Computed values

## hydroxylated α-Al₂O₃(0001) surface bearing 15.3 bridging OH per nm², reaction O-H* + LaCp3 → O-La(C5H5)2* + CpH (first ligand exchange), simulation cell of area 1.37 nm²
r²SCAN+rVV10 results
remark: not checked against measurements
reaction energy (from the separated reactants to the separated products): -0.64 eV
reaction energy (from the separated reactants to the adsorbed products, before desorption): -1.09 eV
desorption energy of the gaseous product: 0.45 eV

## bare (110)-oriented tantalum surface, ordered monolayer of the carboxylic acid C12H25NO2 (R-COOH → RCOO* + ½ H2, R = 11-aminoundecyl), packing density 5.21 molecules/nm², 2 per supercell
r²SCAN+rVV10 on rev-vdW-DF2 geometries results
remark: not checked against measurements; a carboxylate has bent over, and binds through its carbon too
reaction energy per molecule (from the uncoated surface and the gas, negative if favourable): -4.44 eV

## Si–O bond cleavage in SiF₃-OSi(OH)₃ (a cluster model of SiO₂) by HF₂⁻ in aqueous solution, extra explicit waters: 2, etchant: 1 M, mechanism: associative
ωB97M-V/SMD//B3LYP-D4 results
remark: this method missed its lab check
Gibbs energy barrier at 25 °C (largest rise from the reactants or any minimum reached first): 25.7 kJ/mol
log10 of the Eyring rate per bond in s⁻¹ (25 °C, 1 mol/L of etchant): 8.3

## splitting of surface-bound N₂O into surface-bound N₂ and O on the iridium (111) surface already carrying 1.9 cyclopentadienyl ligands per square nanometer, A = 1.61 nm²
harmonic transition-state theory on optB88-vdW//rev-vdW-DF2 results
remark: the same calculation in rev-vdW-DF2 missed its lab check on clean surfaces' barriers; the layer has a lower arrangement that the search missed; counts from the reactant's rearranged layer; the top may be too high, as its layer is in a higher form than the reactant's
log10 of the backward rate constant in s⁻¹ (300 °C, per site at unit coverages): -5.6
log10 of the reaction probability per collision from the gas (300 °C, if the layer doesn't block it): 0.0